Computed values

optB88-vdW on rev-vdW-DF2 geometries predicts that an ordered monolayer of the alkyne C6H10 (R-C≡CH → RCC* + ½ H2, R = butyl) on pristine (100) facet of Cu (packing density 5.26 molecules/nm², 2 per supercell) (remark: not checked against measurements) has a per-molecule reaction energy ΔE$_r$ (from the uncoated surface and gaseous reactant, ΔE$_r$ < 0 favorable) of -1.31 eV.